{"formula": "fluorine-terminated bixbyite-type In₂O₃(111) with a F surface density of 3.4 nm⁻²", "case": "ligand transfer F* + Al(C2H5)3 → C2H5* + AlF(C2H5)2, which hands C2H5 to a top In atom (originally bonded to 3 O and 3 F), surface unit cell of 1.78 nm²", "xc": "r2SCAN+rVV10", "zero-point correction to the transition-state energy (relative to the separated reactants) [eV]": 0.00, "zero-point correction to the reaction energy (from the separated reactants to the separated products) [eV]": 0.02}
{"formula": "a-Si:H (10% H, H₁₂Si₁₀₈ cell)", "case": "reaction Si-Si + CH3OH → Si-OCH3 + H-Si of one molecule with one Si-Si bond, chosen typical bond 2.29 Å, attacked Si 2×H + 2×Si, leaving Si 4×Si at 101°, 103°, 132° to the bond", "xc": "r2SCAN+rVV10", "remark": "a learned potential made the glass; other bonds change too; some cells of the glass have a lower form; the highest of 2 saddles; the attacked bond doesn't fully break; a higher saddle may lie on the way", "zero-point correction to the transition-state energy (relative to the free gas and the empty glass) [eV]": -0.11}
{"formula": "(101̄0) surface of β-Si₃N₄ terminated by NH₂ (4.5 nm⁻²) and NH (4.5 nm⁻²)", "case": "etch step (*N)3Si(NH2) + HF(g) + H2O(g) → (*N)3SiF + H2O(g) + NH3(g) (HF replacing NH2, with H2O as the proton's relay), 1.32 nm² supercell", "xc": "r2SCAN+rVV10", "zero-point correction to the transition-state energy (relative to the separated reactants) [eV]": 0.18, "zero-point correction to the reaction energy (from the separated reactants to the separated products) [eV]": 0.03}
{"formula": "bare tetragonal W2N(001), of the β-Mo2N type", "case": "etch step HF(g) → F (on 1 W) + H (on 1 N) (HF splitting its H-F bond, starting over W and N), 1.46 nm² cell", "xc": "r2SCAN+rVV10", "remark": "the surface is metastable, as it has a lower form", "zero-point correction to the transition-state energy (relative to the separated reactants) [eV]": -0.04, "zero-point correction to the reaction energy (from the separated reactants to the product) [eV]": 0.12}